First-principles data

With r2SCAN, we obtain for hexagonal intermetallic Gd₂Ru₃Al in P6₃/mmc a maximum local magnetic moment of 7.25 μ_B, a Js of 1.31 T, an absolute spin polarisation at the Fermi level of 8 % and a FM stabilisation energy against the most favourable competing order of -55 meV per magnetic atom.